DFT results

rev-vdW-DF2 gives HCO adsorbed on Cu(111) a shortest C–Cu bond length between adsorbate and surface of 1.93 Å, a shortest O–Cu bond length between adsorbate and surface of 2.13 Å, an adsorbate C–H bond length of 1.12 Å and an adsorbate C–O bond length of 1.24 Å.